Computed values

[SevenNet-0 (machine-learned potential)] MnNiAs (manganese nickel arsenide) in F-43m, (110) slab, t_film = 6.0 Å: surface energy per unit area = 1.23 J/m²